Formula; Symmetry; Method; Result
Ni2CoFe6Y3; No. 166; r²SCAN; "states at the Fermi level per eV per atom of its element (Y 4d) 0.35; states at the Fermi level per eV per atom of its element (Fe 3d) 0.56; states at the Fermi level per eV per atom of its element (Co 3d) 0.21; states at the Fermi level per eV per atom of its element (Ni 3d) 0.39"
Sn2La4Si; No. 12; r²SCAN; "states at the Fermi level per eV per atom of its element (La 5d) 0.65; states at the Fermi level per eV per atom of its element (La 4f) 0.045; states at the Fermi level per eV per atom of its element (Sn 5s) 0.010; states at the Fermi level per eV per atom of its element (Sn 5p) 0.11; states at the Fermi level per eV per atom of its element (Si 3p) 0.12"
MoRh4Pt4; P1; r²SCAN; "states at the Fermi level per eV per atom of its element (Mo 4d) 0.59; states at the Fermi level per eV per atom of its element (Rh 4d) 1.29; states at the Fermi level per eV per atom of its element (Pt 5d) 0.78"
In7Ag2Ca3; No. 166; r²SCAN; "states at the Fermi level per eV per atom of its element (Ca 3d) 0.37; states at the Fermi level per eV per atom of its element (Ag 4d) 0.037; states at the Fermi level per eV per atom of its element (In 5s) 0.070; states at the Fermi level per eV per atom of its element (In 5p) 0.33"
Zn3Pd2Sc3; No. 189; r²SCAN; "states at the Fermi level per eV per atom of its element (Sc 3d) 0.99; states at the Fermi level per eV per atom of its element (Pd 4d) 0.10; states at the Fermi level per eV per atom of its element (Zn 3d) 0.008"
barringerite (Fe2P); -; r²SCAN; "states at the Fermi level per eV per atom of its element (Fe 3d) 0.61; states at the Fermi level per eV per atom of its element (P 3p) 0.059"
Al2AgPtLa; No. 129; r²SCAN; "states at the Fermi level per eV per atom of its element (La 5d) 1.00; states at the Fermi level per eV per atom of its element (La 4f) 0.082; states at the Fermi level per eV per atom of its element (Pt 5d) 0.24; states at the Fermi level per eV per atom of its element (Ag 4d) 0.079; states at the Fermi level per eV per atom of its element (Al 3p) 0.67"
Co9Se8; No. 225; r²SCAN; "states at the Fermi level per eV per atom of its element (Co 3d) 0.73; states at the Fermi level per eV per atom of its element (Se 4p) 0.22"
Sc4ZnN2S; No. 187; r²SCAN; "states at the Fermi level per eV per atom of its element (Zn 3d) 0.014; states at the Fermi level per eV per atom of its element (Sc 3d) 0.78; states at the Fermi level per eV per atom of its element (N 2p) 0.057; states at the Fermi level per eV per atom of its element (S 3p) 0.038"
Pd5SnP; P4/mmm; r²SCAN; "states at the Fermi level per eV per atom of its element (Pd 4d) 0.32; states at the Fermi level per eV per atom of its element (Sn 5s) 0.051; states at the Fermi level per eV per atom of its element (Sn 5p) 0.58; states at the Fermi level per eV per atom of its element (P 3p) 0.43"
Zn2IrLa; No. 160; r²SCAN; "states at the Fermi level per eV per atom of its element (La 5d) 0.93; states at the Fermi level per eV per atom of its element (La 4f) 0.13; states at the Fermi level per eV per atom of its element (Ir 5d) 0.40; states at the Fermi level per eV per atom of its element (Zn 3d) 0.013"
GaAuSc2; No. 225; r²SCAN; "states at the Fermi level per eV per atom of its element (Sc 3d) 0.69; states at the Fermi level per eV per atom of its element (Au 5d) 0.12; states at the Fermi level per eV per atom of its element (Ga 4s) 0.023; states at the Fermi level per eV per atom of its element (Ga 4p) 0.20"
LaPtIn; P-62m; r²SCAN; "states at the Fermi level per eV per atom of its element (La 5d) 0.93; states at the Fermi level per eV per atom of its element (La 4f) 0.14; states at the Fermi level per eV per atom of its element (Pt 5d) 0.22; states at the Fermi level per eV per atom of its element (In 5s) 0.039; states at the Fermi level per eV per atom of its element (In 5p) 0.85"
Pd5YCaSi2; No. 123; r²SCAN; "states at the Fermi level per eV per atom of its element (Ca 3d) 0.20; states at the Fermi level per eV per atom of its element (Y 4d) 0.87; states at the Fermi level per eV per atom of its element (Pd 4d) 0.28; states at the Fermi level per eV per atom of its element (Si 3p) 0.56"
Pr2Fe12P7; P3; r²SCAN; "states at the Fermi level per eV per atom of its element (Pr 5d) 0.44; states at the Fermi level per eV per atom of its element (Fe 3d) 0.90; states at the Fermi level per eV per atom of its element (P 3p) 0.15"
Cr2ScTe4; No. 12; r2SCAN+rVV10; "states at the Fermi level per eV per atom of its element (Sc 3d) 0.63; states at the Fermi level per eV per atom of its element (Cr 3d) 0.52; states at the Fermi level per eV per atom of its element (Te 5s) 0.021; states at the Fermi level per eV per atom of its element (Te 5p) 0.16"
CrVP; No. 46; r²SCAN; "states at the Fermi level per eV per atom of its element (V 3d) 0.79; states at the Fermi level per eV per atom of its element (Cr 3d) 0.75; states at the Fermi level per eV per atom of its element (P 3p) 0.059"
Al3Zn4La2Si; No. 115; r²SCAN; "states at the Fermi level per eV per atom of its element (La 5d) 0.48; states at the Fermi level per eV per atom of its element (La 4f) 0.10; states at the Fermi level per eV per atom of its element (Zn 3d) 0.011; states at the Fermi level per eV per atom of its element (Al 3p) 0.28; states at the Fermi level per eV per atom of its element (Si 3p) 0.21"
IrInSn3; Pmma; r²SCAN; "states at the Fermi level per eV per atom of its element (Ir 5d) 0.53; states at the Fermi level per eV per atom of its element (In 5s) 0.073; states at the Fermi level per eV per atom of its element (In 5p) 0.26; states at the Fermi level per eV per atom of its element (Sn 5s) 0.084; states at the Fermi level per eV per atom of its element (Sn 5p) 0.33"
La6Ga5Al; Immm; r²SCAN; "states at the Fermi level per eV per atom of its element (La 5d) 0.47; states at the Fermi level per eV per atom of its element (La 4f) 0.060; states at the Fermi level per eV per atom of its element (Ga 4s) 0.032; states at the Fermi level per eV per atom of its element (Ga 4p) 0.22; states at the Fermi level per eV per atom of its element (Al 3p) 0.22"
ordered Y2Ge0.25Si0.75Se; No. 166; r²SCAN; "states at the Fermi level per eV per atom of its element (Y 4d) 0.15; states at the Fermi level per eV per atom of its element (Ge 4s) 0.00; states at the Fermi level per eV per atom of its element (Ge 4p) 0.20; states at the Fermi level per eV per atom of its element (Si 3p) 0.19; states at the Fermi level per eV per atom of its element (Se 4p) 0.042"
ZrTa2C2; Immm; r²SCAN; "states at the Fermi level per eV per atom of its element (Zr 4d) 0.32; states at the Fermi level per eV per atom of its element (Ta 5d) 0.47; states at the Fermi level per eV per atom of its element (C 2p) 0.070"
AuPt2Zr2; No. 127; r²SCAN; "states at the Fermi level per eV per atom of its element (Zr 4d) 0.93; states at the Fermi level per eV per atom of its element (Pt 5d) 0.18; states at the Fermi level per eV per atom of its element (Au 5d) 0.14"
Zn3Rh; No. 139; r²SCAN; "states at the Fermi level per eV per atom of its element (Rh 4d) 0.39; states at the Fermi level per eV per atom of its element (Zn 3d) 0.008"
NpTl5S4; No. 12; r2SCAN+rVV10; "states at the Fermi level per eV per atom of its element (Tl 6s) 0.012; states at the Fermi level per eV per atom of its element (Tl 6p) 0.15; states at the Fermi level per eV per atom of its element (Np 6d) 0.032; states at the Fermi level per eV per atom of its element (Np 5f) 0.76; states at the Fermi level per eV per atom of its element (S 3p) 0.052"
Pt3Ni4Mo; No. 139; r²SCAN; "states at the Fermi level per eV per atom of its element (Mo 4d) 1.61; states at the Fermi level per eV per atom of its element (Ni 3d) 0.85; states at the Fermi level per eV per atom of its element (Pt 5d) 0.54"
ZnTi4C2As; No. 187; r²SCAN; "states at the Fermi level per eV per atom of its element (Ti 3d) 1.01; states at the Fermi level per eV per atom of its element (Zn 3d) 0.020; states at the Fermi level per eV per atom of its element (C 2p) 0.12; states at the Fermi level per eV per atom of its element (As 4s) 0.016; states at the Fermi level per eV per atom of its element (As 4p) 0.86"
LaAlGe; P63/mmc; r²SCAN; "states at the Fermi level per eV per atom of its element (La 5d) 0.32; states at the Fermi level per eV per atom of its element (La 4f) 0.11; states at the Fermi level per eV per atom of its element (Al 3p) 0.13; states at the Fermi level per eV per atom of its element (Ge 4s) 0.055; states at the Fermi level per eV per atom of its element (Ge 4p) 0.11"
Sr3Cu6Ga5; Immm; r²SCAN; "states at the Fermi level per eV per atom of its element (Sr 4d) 0.41; states at the Fermi level per eV per atom of its element (Cu 3d) 0.11; states at the Fermi level per eV per atom of its element (Ga 4s) 0.047; states at the Fermi level per eV per atom of its element (Ga 4p) 0.56"
YCu2Zn; Pnma; r²SCAN; "states at the Fermi level per eV per atom of its element (Y 4d) 0.88; states at the Fermi level per eV per atom of its element (Cu 3d) 0.089; states at the Fermi level per eV per atom of its element (Zn 3d) 0.009"
Bi4In3Ca; No. 12; r2SCAN+rVV10; "states at the Fermi level per eV per atom of its element (Ca 3d) 0.29; states at the Fermi level per eV per atom of its element (In 5s) 0.11; states at the Fermi level per eV per atom of its element (In 5p) 0.23; states at the Fermi level per eV per atom of its element (Bi 6s) 0.036; states at the Fermi level per eV per atom of its element (Bi 6p) 0.49"
Cr3MnAl2; P4mm; r²SCAN; "states at the Fermi level per eV per atom of its element (Cr 3d) 0.58; states at the Fermi level per eV per atom of its element (Mn 3d) 0.40; states at the Fermi level per eV per atom of its element (Al 3p) 0.13"